DD-r2SCANH gives InAsS4 (I-4) a theoretical smallest direct gap of 3.848 eV.
DFT (r2SCAN) gives Rb2HfBr4I2 (C2/m) (-2.4% uniaxial strain along [010]) a static permittivity of 7.1.